First-principles data

Within TASK on r2SCAN geometries, SiGe:V (F-43m, N_V = 3.7×10²⁰ cm⁻³, 1.56% of Ge sites) (ordered alloy, periodic array of neutral dopants, at the undoped r2SCAN lattice, no spin-orbit coupling) (remark: not checked against measurements) is found to have a band center of the majority-spin V d impurity band in the conduction band relative to E_VBM of 1.36 eV, a minimum energy of the spin-majority V d level in the CB, measured from the valence band maximum of 1.07 eV, an upper edge of the majority-spin V d band in the conduction band, above the VBM of 1.60 eV, a fractional occupation of the majority-spin V d level in the CB of 0.0 % and a localization on V of the majority-spin V d level in the CB of 47 %.